Calculated properties

Compound	Functional	Remark	Result
Ce(001) in contact with LaScO3(100)	r2SCAN+rVV10 with HSE06 band edges	-	electron Schottky barrier 1.27 eV
Ni(001) in contact with HfGeO4(001)	r2SCAN+rVV10	-	interfacial separation 1.53 Å
Hf3Rh5–ZnO(10-10) interface	r2SCAN with HSE06 band edges	this method failed its lab check	electron Schottky barrier -0.32 eV; hole Schottky barrier 2.82 eV
BaSrTi2O6(110) [perovskite (100)]/SiB3(110) interface	r2SCAN+rVV10 with HSE06 band edges	-	VBO (BaSrTi2O6 relative to SiB3) -2.32 eV; CBO (BaSrTi2O6 relative to SiB3) -1.20 eV
amorphous Ta0.7Ho0.3O2.2 on Ge	r²SCAN	a learned potential made the glass; this method failed its lab check	gate dielectric density 7.581 g/cm³; gate dielectric optical permittivity ε_opt 3.875
4H-SiC channel with an a-Be0.8Ti0.2O1.2 dielectric	r2SCAN with hybrid band edges	a learned potential made the glass; this method failed a lab check: barrier for electrons	CBO (Be0.8Ti0.2O1.2 relative to 4H-SiC) 0.57 eV
YScO3(100) on RuO2(100)	r2SCAN+rVV10	this method missed its lab check	optical dielectric constant of the film along the surface normal 4.43
AuCu3–SiGe(100) interface	r²SCAN	-	specific interfacial energy 0.71 J/m2
Si channel with an a-Ta0.9Sr0.1O2.35 dielectric	dielectric-dependent PBE0	a learned potential made the glass; this method failed its lab check	calculated Eg,ins 5.734 eV
β-(AlxIn1−x)2O3 (x = 0.75)/β-(AlxGa1−x)2O3 (x = 0.125) heterojunction on a (001) β-Al1.5In0.5O3 substrate	a dielectric-dependent hybrid + SOC	this method failed a lab check: barrier for holes	VBO (β-Al1.5In0.5O3 relative to β-Al0.25Ga1.75O3) -0.290 eV
TaO2(100) on AgAlTe2(101)	r2SCAN+rVV10	-	minimum atom–atom distance between film and substrate 1.81 Å; interface dipole potential step ΔV -0.37 eV
GaP(110)/BeTe(110) interface	r2SCAN+rVV10	-	VBO (GaP relative to BeTe) -0.35 eV
Ni3Ge(100) on a PrOCl(001) substrate	r2SCAN+rVV10 with HSE06 band edges	this method failed a lab check: a barrier's change between two metals on one substrate; 4f levels left out	electron Schottky barrier 2.18 eV; hole Schottky barrier 3.71 eV
Pm-3m LaZn(110) on P42/mnm FeGa3(101)	r2SCAN+rVV10	this method failed a lab check: work of separation	work of separation per unit area 2.69 J/m2
Au(001) in contact with SnO2-terminated BaSnO3(001)	r2SCAN+rVV10	-	interfacial separation 2.19 Å
Ni2In3(0001) on rhombohedral LaAlO3(01-12)	r2SCAN+rVV10	-	minimum atom–atom distance between film and substrate 2.06 Å